Calculated properties

* CaBe₂As₂ (space group P3̄m1), neutral V_As center, 45-atom supercell, referenced to the pure elements: r2SCAN meta-GGA defect formation energy 4.2 eV
* Hf2Zr3N5 (space group C2/m), neutral H interstitial, 30-atom cell, from the pure elements: DFT (PBEsol) defect formation energy 1.3 eV